## PtZn4 in Im-3m
r²SCAN results
volume per atom: 19 Å3/atom

## Ba3CaPt in Pm-3m
r²SCAN results
bare intraband plasma frequency ħω_p: 2.62 eV
position of the lowest plasmon resonance: 2.63 eV
width of the transparency window above the plasmon: 0.00 eV
−Re(ε)/Im(ε) at a wavelength of 633 nm: 1.0
fraction of incident sunlight absorbed by an opaque specimen: 45 %
T_lum (film thickness 10 nm): 63 %

## RbCrW2O8 in P-3m1
r²SCAN+U results
conduction-band effective mass: 3.20 m_e

## Na2Eu2Ti3O10 in I4/mmm
r²SCAN results
Eu atomic magnetic moment μ(Eu): 6.16 Bohr magnetons

## Pb3CdF8 in Pm-3m
r²SCAN results
number of electrons in occupied 6s states per Pb atom: 1.9
VBM-referenced center of mass of the occupied Pb 6s partial DOS: -4.30 eV
number of electrons in occupied 6p states per Pb atom: 0.7
VBM-referenced center of mass of the occupied Pb 6p partial DOS: -3.29 eV
number of electrons in occupied 4d states per Cd atom: 10
VBM-referenced center of mass of the occupied Cd 4d partial DOS: -5.97 eV

## Pt3ZnB in R-3m
r²SCAN results
average QTAIM atomic volume of Pt: 17.7 Å^3
average QTAIM atomic volume of Zn: 12.4 Å^3
average QTAIM atomic volume of B: 5.8 Å^3

## ZrRu5Ga4 in P4/mmm
r²SCAN results
volume dependence of the magnetic moment, ∂ln m/∂ln V: 5.06
hydrostatic bulk modulus: 213 GPa

## Ca2Mg5Pt3 in Cmc21
r²SCAN results
volume per atom: 21 Å3/atom

## Y2O2IBr in P4mm
r²SCAN+rVV10 shifted to the HSE06 gap results
direct-transition absorption onset at α = 1 × 10⁴ cm⁻¹: 5.19 eV
computed absorption onset energy minus bandgap: 0.65 eV
direct-transition absorption onset at α = 10 × 10⁴ cm⁻¹: 5.53 eV
optical absorption coefficient for vertical transitions at a wavelength of 589 nm: 0.00 per μm
ideal solar conversion efficiency of a 0.5 micron thick PV cell without phonon-assisted absorption: 0.0 %

## Mn(NO3)2 in Pa-3
r²SCAN+U results
single-crystal elastic constant C11: 39.8 GPa
single-crystal elastic constant C12: 30.6 GPa
single-crystal elastic constant C44: 17.4 GPa

## Ba3GaAs3 in Pnma
r²SCAN+rVV10 results
bulk modulus B0: 41 GPa

## TaNb14Ir in Cmmm
r²SCAN results
total DOS at the Fermi energy calculated with SOC: 1.14 per eV per atom
cohesive energy with SOC: 6.54 eV atom⁻¹

## Ni2ZnGa in P4/mmm
r²SCAN results
imaginary part of the interband dielectric function at 3 eV: 5.8
imaginary part of the interband dielectric function at 5 eV: 8.3

## C10H10BrClN2OS in P-1
r²SCAN+rVV10 results
splitting of the top two valence bands: 0.17 eV

## TlIF4 in C2/c
r²SCAN results
number of electrons in occupied 6s states per Tl atom: 1.9
VBM-referenced center of mass of the occupied Tl 6s partial DOS: -2.32 eV
number of electrons in occupied 6p states per Tl atom: 0.3
VBM-referenced center of mass of the occupied Tl 6p partial DOS: -3.75 eV
number of electrons in occupied 5p states per I atom: 3.0
VBM-referenced center of mass of the occupied I 5p partial DOS: -3.15 eV

## YbCl2 in Pbca
r²SCAN results
hull distance: 0.0 meV per atom
cohesive energy of the solid: 4.16 eV atom⁻¹
mass per unit volume: 5.44 g/cm3
formation energy per atom including spin-orbit coupling: -2.577 eV atom⁻¹
experiment: density = 5.272 g/cm³ (SrI2 type, 298 K, X-ray diffraction), formation enthalpy = -191.1 kcal/mol (298 K)